- reaction Mo(CH2CHCH2)(Cp)* → Mo(CH2CHCH2)* + (Cp)* on Mo(110): harmonic transition-state theory on RPBE//rev-vdW-DF2 (remark: close to its periodic image, so may depend on the cell's size; DFT didn't follow the whole path) log10 of the forward rate constant in s⁻¹ (200 °C) -1.7, log10 of the forward rate constant in s⁻¹ (300 °C) 0.8, log10 of the forward rate constant in s⁻¹ (400 °C) 2.5, log10 of the backward rate constant in s⁻¹ (300 °C, per site at unit coverages) 2.1
- elementary step CCHCHCHCHC* + * → CCHCHCCHC* + H* on Ru(0001): harmonic transition-state theory on r2SCAN+rVV10//rev-vdW-DF2 (remark: the same calculation in rev-vdW-DF2 missed its lab check on barriers) log10 of the forward rate constant in s⁻¹ (200 °C) 9.5, log10 of the forward rate constant in s⁻¹ (300 °C) 10.2, log10 of the forward rate constant in s⁻¹ (400 °C) 10.7, log10 of the backward rate constant in s⁻¹ (300 °C, per site at unit coverages) 6.0